Computed values

When trigonal RbHgScF6 in P312 (-2.4% [11-20] uniaxial strain) is calculated with HSE06+BSE, the EB of the lowest-lying direct exciton is 2.224 eV, the lowest bright exciton energy is 3.190 eV and the 589 nm refractive index with excitonic contributions included is 1.579.
When monoclinic hafnium oxide in C2/m is calculated with HSE06+BSE, the EB of the lowest-lying direct exciton is 1.085 eV, the lowest bright exciton energy is 5.774 eV and the 589 nm refractive index with excitonic contributions included is 2.016. As measured, HfO2 (phase not stated) has a refractive index of 1.95 (infrared).
When monoclinic zinc molybdate in P2/c is calculated with HSE06+BSE, the EB of the lowest-lying direct exciton is 0.503 eV, the lowest bright exciton energy is 3.285 eV and the 589 nm refractive index with excitonic contributions included is 2.420.
We ran HSE06+BSE on trigonal CsInW2O8 in P-3m1 (-1% isotropic strain within the (10-10) plane) and found that its EB of the lowest-lying direct exciton is 2.347 eV, its lowest bright exciton energy is 4.594 eV and its 589 nm refractive index with excitonic contributions included is 1.771.
We ran HSE06+BSE on Sc2Hf2O7 in C2/m and found that its EB of the lowest-lying direct exciton is 0.973 eV, its lowest bright exciton energy is 5.517 eV and its 589 nm refractive index with excitonic contributions included is 2.043.
We ran HSE06+BSE on cubic beryllium oxide in F-43m and found that its EB of the lowest-lying direct exciton is 0.735 eV, its lowest bright exciton energy is 8.690 eV and its 589 nm refractive index with excitonic contributions included is 1.781. Experiment gives BeO (bromellite, P63mc) a refractive index of 1.728 (single crystal, birefringent). Experiment gives BeO (wurtzite, P63mc) an exciton binding energy of 175 meV.
We ran HSE06+BSE on Zr3GeO8 in I-42m (+0.75% shear strain between [001] and [110]) and found that its EB of the lowest-lying direct exciton is 0.561 eV, its lowest bright exciton energy is 5.498 eV and its 589 nm refractive index with excitonic contributions included is 2.236.
We ran HSE06+BSE on orthorhombic tellurium dioxide in Fdd2 (+1% [010] uniaxial strain) and found that its EB of the lowest-lying direct exciton is 0.572 eV, its lowest bright exciton energy is 4.575 eV and its 589 nm refractive index with excitonic contributions included is 2.328. Experimentally, unstrained TeO2 (phase not stated) has a refractive index of 2.35 (visible).